Computed values

Calculations on Bi4Li3MgSn4Y4 in P-42m with r2SCAN+rVV10 yield a mean atomic volume of 25.4 Å^3/atom. With DFT-HSE06, we obtain for NaSe2Ta in P63/mmc a mean atomic volume of 20.1 Å^3/atom.